{"compound": "Sn2AuAgNi4", "space_group": "R3m", "method": "DFT (r2SCAN)", "density of states within about 0.2 eV of the Fermi energy [states/eV per atom]": 0.554}
{"compound": "gallium arsenide", "space_group": "P63/mmc", "method": "DFT (LDA)", "density of states within about 0.2 eV of the Fermi energy [states/eV per atom]": 0.403, "mean Fermi speed [10⁵ m/s]": 9.193, "energy difference ΔE with respect to the wurtzite phase [meV/atom]": 302.5}
{"compound": "fcc iridium", "method": "DFT (PBEsol)", "density of states within about 0.2 eV of the Fermi energy [states/eV per atom]": 0.942, "mean Fermi speed [10⁵ m/s]": 7.737}
{"compound": "BaCuTiO4", "space_group": "I4mm", "system": "at 4 GPa", "method": "DFT (PBEsol)", "density of states within about 0.2 eV of the Fermi energy [states/eV per atom]": 0.091}
{"compound": "InCdTeSe", "space_group": "P4/mmm", "system": "uniaxial strain ∥ [110]: +1.5%", "method": "PBE+D4", "density of states within about 0.2 eV of the Fermi energy [states/eV per atom]": 0.231, "mean Fermi speed [10⁵ m/s]": 11.15, "elastic strain energy [meV/atom]": 1.781, "stress along the uniaxial loading direction (positive for tension) [GPa]": 1.372}
{"compound": "Ni2CaP2", "space_group": "I4/mmm", "system": "uniaxial strain ∥ [001]: +3.6%", "method": "DFT (PBE)", "density of states within about 0.2 eV of the Fermi energy [states/eV per atom]": 0.472, "elastic strain energy [meV/atom]": 8.960, "stress along the uniaxial loading direction (positive for tension) [GPa]": 5.163}
{"compound": "chromium(III) telluride", "space_group": "R-3", "system": "uniaxial strain ∥ [0001]: +2.4%", "method": "DFT (LDA)", "remark": "doubtful", "density of states within about 0.2 eV of the Fermi energy [states/eV per atom]": 0.440, "spin polarization ratio near the Fermi energy [%]": 13.87}
{"compound": "Al3CuNiRh", "space_group": "Amm2", "method": "SCAN", "density of states within about 0.2 eV of the Fermi energy [states/eV per atom]": 0.315}